Crystal; System; Method; Remark; Result
low-density non-crystalline InGaZnO₄ (mass density 4.75 g/cm³); O atom (bonded to 1 In, 1 Ga and 1 Zn at 1.87 to 2.10 Å), non-defective cell, melt-quench realization 7; r2SCAN; "such values missed their lab check; a learned potential made the glass"; "¹⁷O QCC (C_Q) 4.96 MHz; electric-field-gradient (EFG) asymmetry η 0.17"
amorphous InGaZnO_x (In/Ga/Zn molar ratio 3/1/2); "O atom (bonded to 2 In and 1 Ga; 3.06 Å from the defect) at an O vacancy holding two H (charge +2; as one H on metal and a hydroxyl; the missing O was bonded to 2 In and 1 Ga; nearest metals Ga at 1.8 Å, In at 2.2 Å, In at 2.4 Å, Ga at 3.4 Å and Zn at 3.5 Å)"; HSE06 on r2SCAN geometries; "such values missed their lab check; a learned potential made the glass"; ¹⁷O QCC (C_Q) 5.45 MHz
amorphous InGaZnO_x (In/Ga/Zn molar ratio 4/1/1); O atom (bonded to 3 In and 1 Zn at 2.08 to 2.21 Å), non-defective cell, melt-quench realization 3; r2SCAN; "such values missed their lab check; a learned potential made the glass"; "¹⁷O QCC (C_Q) 2.41 MHz; electric-field-gradient (EFG) asymmetry η 0.68"
amorphous In-Ga-Zn oxide (In:Ga:Zn = 2:2:1); "O atom (neighbours Ga at 1.90 Å (which has 3 O), In at 2.14 Å (5 O), In at 2.14 Å (5 O); 2.89 Å from the defect) at interstitial H (charge -1; as H on metal; nearest metals Ga at 1.6 Å, In at 2.5 Å, Zn at 3.3 Å, Zn at 3.3 Å and In at 3.3 Å)"; LAK on r2SCAN geometries; "such values missed their lab check; a learned potential made the glass; usually not the lowest form at this charge"; "¹⁷O QCC (C_Q) 4.91 MHz; electric-field-gradient (EFG) asymmetry η 0.56"
amorphous InGaZnO_x (In/Ga/Zn molar ratio 10/1/1); "O atom (bonded to 2 In and 1 Ga; to 3 In and 1 Ga without the defect; 2.56 Å from the defect) at interstitial H (charge -1; as H on metal; nearest metals In at 1.8 Å, In at 1.9 Å, Ga at 3.1 Å, Ga at 3.3 Å and In at 3.3 Å)"; LAK on r2SCAN geometries; "such values missed their lab check; a learned potential made the glass; usually not the lowest form at this charge; includes a lasting rearrangement of the glass"; ¹⁷O QCC (C_Q) 5.59 MHz